With r²SCAN+rVV10, we obtain for the tetragonal HgCdTe2(001) [zincblende (100)]/orthorhombic Ca2Ge(100) interface a work of separation (WoS) of 1.19 J m-2, a closest atomic contact across the interface of 2.53 angstrom and an interface dipole potential of 1.57 eV.
Calculations on rutile IrO2(101) on top of rhombohedral GeTe(11-20) with r²SCAN+rVV10 with HSE06 band edges (remark: this method failed a lab check: a barrier's change between two metals on one substrate) yield a ΦBn of 0.406 eV.
Calculations on amorphous ErYO3 on GaN with r²SCAN with hybrid band edges (remark: a learned potential made the glass; 4f levels left out) yield a valence band offset (VBO, barrier for holes) of 1.02 eV.
With r²SCAN+rVV10, we obtain for the delafossite PtCoO2(0001)/orthorhombic Si2N2O(100) interface a closest atomic contact across the interface of 2.00 angstrom.
With r²SCAN+rVV10 with HSE06 band edges, we obtain for I4/mmm TiAl3(101) on P63mc CdSe(11-20) (remark: this method failed a lab check: a barrier's change between two metals on one substrate) a ΦBn of -0.185 eV and a ΦBp of 1.64 eV.
With r²SCAN, we obtain for thallium lutetium nitride (TlLu4N3) in No. 194 a mean atomic volume of 16.2 A^3/atom.
With HSE06 with r²SCAN's spin-orbit shift, we obtain for BiOCl on HfNCl a calculated band gap of HfNCl of 3.37 eV and a calculated band gap of BiOCl of 3.51 eV.
With r²SCAN+rVV10 with HSE06 band edges, we obtain for cubic GaAs(111)A covered by rhombohedral NaYS2(0001), coincidence cell 3 an Ev(NaYS2) - Ev(GaAs) of -2.08 eV and an Ec(NaYS2) - Ec(GaAs) of -0.202 eV.
With r²SCAN+rVV10, we obtain for the cubic InSb(110)/tetragonal LaCuOS(102) interface a work of separation (WoS) of 0.398 J m-2, a closest atomic contact across the interface of 2.62 angstrom and an interface dipole potential of 0.207 eV.
Calculations on the rhombohedral Ni3S2(10-11)/cubic YN(100) interface with r²SCAN+rVV10 yield a closest atomic contact across the interface of 1.89 angstrom and an interface dipole potential of 1.48 eV.
With r²SCAN+rVV10, we obtain for the cubic C(100)/SiO2(001) (P4_12_12) interface a closest atomic contact across the interface of 1.40 angstrom and an interface dipole potential of -1.18 eV.
With r²SCAN+rVV10, we obtain for P63/mmc Co(0001) on P63mc CdS(0001)A (remark: this method failed a lab check: work of separation) a work of separation (WoS) of 1.54 J m-2.
Calculations on Im-3m Ta(110) on Fd-3m Ag2MoO4(110) with r²SCAN+rVV10 (remark: this method failed a lab check: work of separation) yield a work of separation (WoS) of 3.85 J m-2.
With r²SCAN+rVV10 with HSE06 band edges, we obtain for Pbam Pb3O4(100) on P-3m1 SrZn2P2(0001) an Ev(Pb3O4) - Ev(SrZn2P2) of -1.45 eV and an Ec(Pb3O4) - Ec(SrZn2P2) of -1.16 eV.
With r²SCAN+rVV10, we obtain for the bcc Na(111)/rhombohedral PdCoO2(0001) interface, coincidence cell 4 a work of separation (WoS) of 3.71 J m-2, a closest atomic contact across the interface of 2.13 angstrom and a contact potential difference of -5.24 eV.
Calculations on Fd-3m Si(100) on P-4m2 AlInAs2(001) [zincblende (100)] with r²SCAN+rVV10 with HSE06 band edges yield an Ev(Si) - Ev(AlInAs2) of 0.604 eV and an Ec(Si) - Ec(AlInAs2) of 0.322 eV.
With r²SCAN+rVV10, we obtain for the monoclinic Ga4GeO8(001)/trigonal Ho2O2Se(01-11) interface a work of separation (WoS) of 1.18 J m-2, a closest atomic contact across the interface of 1.85 angstrom and an interface dipole potential of 0.682 eV.
Calculations on barium tantalum oxide (Ba3Ta4O12) in No. 229 with r²SCAN yield a mass density of 8.33 g/cm³, a formation energy ΔEcp relative to the most competing phases of 26 meV per atom, a cohesive energy Ec of 7.00 eV/atom and a D(EF) of 0.18 per eV per atom.
Calculations on GaN covered by La0.8Si0.2O1.6 with r²SCAN (remark: a learned potential made the glass) yield an insulator density of 5.60 g/cm³ and an optical dielectric constant of the insulator of 3.79.
With r²SCAN+rVV10, we obtain for the tetragonal FeNi(101)/cubic Mg2Sn(111) interface a closest atomic contact across the interface of 2.41 angstrom and an interface dipole potential of 1.95 eV.
With r²SCAN+rVV10, we obtain for Im-3m Nb(110) on R-3m RbNdSe2(10-14) (remark: this method failed a lab check: work of separation) a work of separation (WoS) of 1.26 J m-2.
With r²SCAN+rVV10, we obtain for the fcc Au(110)/rhombohedral NaInSe2(01-12) interface, coincidence cell 3 a closest atomic contact across the interface of 2.61 angstrom and an interface dipole potential of -0.0338 eV.
Calculations on cubic TiC(100) on top of c-BN(110) with r²SCAN+rVV10 with HSE06 band edges (remark: this method failed a lab check: a barrier's change between two metals on one substrate) yield a ΦBn of 2.28 eV and a ΦBp of 3.51 eV.
With r²SCAN+rVV10 with HSE06 band edges, we obtain for R-3m NaErS2(10-14) on Fd-3m Ge(100) (remark: 4f levels left out) an Ev(NaErS2) - Ev(Ge) of -2.63 eV and an Ec(NaErS2) - Ec(Ge) of -0.159 eV.